Simulation summary

According to SOGGA11, Rb2Mn3S4 [Ibam] (remark: not the ground state) has a largest on-site spin moment of 4.323 μ_B.
At the DFT (PBEsol) level, the (001) surface of CoNi [Pnma] (9.9 Å film) shows a largest on-site spin moment of 1.978 μ_B.
At the r2SCAN meta-GGA level, the (112̄0) surface plane of rhombohedral HoRbS₂ [R3̄m] (d_slab = 4.0 Å) (remark: not the ground state) shows a largest on-site spin moment of 3.959 μ_B.
According to DFT (PBEsol), a neutral Cd vacancy in CdOsF6 [R-3] (32-atom cell) (remark: doubtful: differences from other cells or methods may come from unequal k-meshes, smearings or other settings) has a largest on-site spin moment of 1.365 μ_B.
According to DFT-LDA, a 2D sheet of rhombohedral Hf₃Te₈V [R3̄m] (2-layer) (remark: doubtful) has a largest on-site spin moment of 1.398 μ_B.
At the HSE06 hybrid DFT level, the (112̄0) surface plane of trigonal Cl₆GeRbV [P312] (d_slab = 6.5 Å) shows a largest on-site spin moment of 1.761 μ_B.
At the HSE06 hybrid DFT level, Ti on the Nb site (TiNb) in rhombohedral LiNbO₆Sc₂ [R3] (1-in-4 replacement) (remark: doubtful: differences from other cells or methods may come from unequal k-meshes, smearings or other settings) shows a largest on-site spin moment of 0.324 μ_B.
According to optB88-vdW, rhombohedral CaCuO₆RuSr [R3] has a largest on-site spin moment of 0.990 μ_B.
At the AM05 level, orthorhombic CoCuMgO₄ [Imma] shows a largest on-site spin moment of 0.643 μ_B.
At the HLE17 level, monoclinic CoI₄Rb₂ [P2₁/m] shows a largest on-site spin moment of 2.393 μ_B.
At the rVV10 level, monoclinic Cl₆TiV [C2/m] shows a largest on-site spin moment of 2.087 μ_B.
According to BEEF-vdW, a neutral Rh-on-Ni antisite defect (RhNi) (site 3 of 3) in orthorhombic Fe₄Ni₃Rh [Pmma] (32-site supercell) has a largest on-site spin moment of 2.816 μ_B.